compound	space group	system	functional	remark	result
Ga vacancy with added 2 H near the interface of pseudomorphic Al0.25Ga0.75N on GaN(0001)	-	4.2 Å into the Al0.25Ga0.75N from interface 1, the Ga face, (0001), of GaN against Al0.25Ga0.75N	HSE06	one site in one model	net spin moment (charge state -1) 0.00 μB
α-SiO2 (quartz) (10-10) with 7.6 vicinal Si–OH per nm²	-	etch step (*O)SiF3 + HF(g) + HF(g) → *OH + HF(g) + SiF4(g) (HF breaking the last Si-O back bond, with a second HF as the proton's relay; once the site has reacted with 2 HF), computational cell spanning 1.31 nm² in the surface plane	HSE06-D3(BJ)//r2SCAN+rVV10 with a CCSD(T) cluster correction	r2SCAN+rVV10 missed its lab check on barriers; a higher saddle may lie on the way; the saddle covers only a later part of the step; the saddle covers only part of the step	reverse barrier (from the adsorbed products) 1.43 eV
HfZrO4	Pc	N-Sc pair (N_O–Sc_Hf), polar orthorhombic phase, Hf and Zr in alternate (001) planes, charge +1, at a 3-fold site of O, C1 symmetry, local vibrational mode: the only one, mainly a stretch of O-N	r²SCAN	its lab check passed, but had no case like this	isotope shift of the harmonic wavenumber (¹⁵N in place of ¹⁴N at the defect's N) -17.1 cm-1; isotope shift of the harmonic wavenumber (¹⁸O in place of ¹⁶O at an O 1.40 Å from the defect's N) -24.4 cm-1
all-amorphous HfO2-on-InGaZn4O7 stack	-	O atom (bonded to 3 Zn at 1.98 to 2.01 Å and 1 In at 2.22 Å; 3.4 Å from the defect's centre; 3.3 Å into the amorphous InGaZn4O7 from the interface) at an O vacancy with added N (charge -1; 0.9 Å into the amorphous InGaZn4O7 from the interface) in a stack	r2SCAN ΔSCF on HSE06 geometries	atoms' shifts narrowly missed their lab check; one small model of the interface	core-level O 1s binding-energy shift (relative to the same atom without the defect) -0.02 eV
CdTe	F-43m	(111)[-1-12] shear loading, all other σij = 0	RPBE	past the first instability in r2SCAN	true shear stress (at 28% shear strain) 3.18 GPa; true shear stress (at 31.5% shear strain) 3.40 GPa; true shear stress (at 33.1% shear strain) 3.44 GPa; true shear stress (at 35% shear strain) 3.39 GPa
uncoated GaN(10-10) substrate	-	ordered monolayer of the amine C18H39N (R-NH2 → RNH2*, R = octadecyl), molecules packed at 2.43 per nm², 2 to a cell	rev-vdW-DF2	this kind of calculation missed its lab check; such changes were mostly too negative; protons moved, so the layer isn't quite the equation's product	change in work function on coating (the step in the vacuum level, with no band bending) -0.54 eV
AlN(10-10) with every surface Al capped by one NH2 and every surface N by one H	-	reaction N-H* + Si2Cl6 → N-Si(SiCl3)Cl2* + HCl (first ligand exchange; SiCl3 = trichlorosilyl), calculated in a cell of 0.93 square nanometers	rev-vdW-DF2//r2SCAN+rVV10	not checked against measurements	adsorption energy before reaction (negative if bound) -1.30 eV; reaction energy (from the separated reactants to the separated products) -0.29 eV; reaction energy (from the separated reactants to the separated products, at the best site found) -0.55 eV; reaction energy (from the separated reactants to the adsorbed products, before desorption) -1.75 eV; desorption energy of the gaseous product 1.46 eV
the reaction W(cyclo[CCHCHCHCHCH])(C6H6)* → W(C6H6)* + cyclo[CCHCHCHCHCH]* on W(110)	-	-	RPBE//rev-vdW-DF2	this method puts whole depositions too far uphill; an adsorbate's ring lies on the surface, and has nearly left its metal	reaction energy (each species adsorbed separately) 0.33 eV